{"compound": "NaCdZnAlS4", "space_group": "I-4", "method": "r²SCAN", "strain at the best match to InP(001) that keeps its symmetry [%]": 0.1, "smallest cell that fits InP(001) within 2% [Å²]": 35, "strain at the best simple match to InP(001) that keeps its symmetry [%]": 0.1, "strain at the best simple match to InP(001) [%]": 0.1}